Computed values

WRe [R-3m], at 16 GPa by PET-MAD-S 1.6 (machine-learned potential) => enthalpy per atom referenced to the CsCl-type polymorph 236.3 meV per atom